First-principles data

clean (111) surface of aluminum, band of the symmetric Hf-Cl stretch of Cl bonded to Hf (one mode per cell) at the reacting site after the step HfCl4 → HfCl3* + Cl*, 1.1 nm² cell by rev-vdW-DF2 (remark: such values missed their lab check in r2SCAN+rVV10; the product may have lower forms) -> harmonic frequency 342 1/cm